Simulation summary

r2SCAN+rVV10 run on Al2O3(1-102) (α phase, hydroxylated, terminal OH: 4.1 nm⁻², bridging OH: 4.1 nm⁻²), Br atom (bonded to Al of the surface; accepting an H bond from O) of reacted HBr (split into Br (on Al) and H (on O)), 0.82 nm⁻² coverage (remark: other products may be lower) finished: Br–Al bond length to the surface = 2.44 Å, accepted H-bond length (H···acceptor, O donor) = 2.22 Å, vertical distance above the highest heavy atom of the adsorbate-free surface = 0.7 Å